{"formula": "CoAu2AgIn2", "sg": "R3m", "xc": "BLYP", "net magnetic moment [μB/atom]": 0.3}